First-principles data

Task: estimate the DFT (r2SCAN) result for interstitial C in LuSi in Cmcm.
Answer: relaxation volume V_rel calculated with a supercell of 192 lattice sites 6.0 Å^3, distance from the point-defect atom to the closest silicon atom 2.03 Å and Q_Bader(C), defect atom -2.26 e

Q: What does rev-vdW-DF2//r2SCAN+rVV10 give for (cyclopentadienyl)trimethoxohafnium adsorbed on a full inhibitor layer of acetic acid (bound by AcOH → C2H3O2* + ½ H2; 7.6 per nm²), less one molecule per cell, on bare ruthenium(0001) (simulation cell cross-section 1.57 nm²) (remark: not checked against measurements)?
A: The energy of molecular adsorption, with negative values meaning bound is -0.64 eV.

Task: estimate the ωB97M-V//ωB97X-D3(BJ) result for the gas-phase dissociative electron attachment e⁻ + Zn(allyl)Me → Zn(allyl) + CH3⁻ (remark: not checked against measurements).
Answer: thermochemical threshold E_th(0 K) 3.02 eV

Q: What does rev-vdW-DF2//r2SCAN+rVV10 give for the etch step (*O)SiF3 + COF2(g) → *OCOF + SiF4(g) (COF2 breaking the last Si-O back bond; once the site has reacted with 2 HF) on α-cristobalite SiO₂(101) slab terminated with F at an areal density of 4.9 nm⁻² (supercell cross-section 1.63 nm²) (remark: not checked against measurements)?
A: The pre-reaction adsorption energy (negative = favorable) is -0.36 eV, the overall reaction energy (isolated reactants to isolated products) is -0.11 eV, the reaction energy E_rxn (separated reactants to separated products, best of the sites sampled) is -0.28 eV and the energy of the adsorbed products relative to the separated reactants is -0.33 eV.